{"compound": "Mn2Fe2Co", "space_group": "I4/mmm", "system": "Re substituting for Mn, 1 in 10", "method": "PBEsol+DMFT", "maximum long-time d-shell magnetic moment in the paramagnetic phase [Bohr magnetons]": 1.964, "maximum equal-time d-shell moment [Bohr magnetons]": 2.465}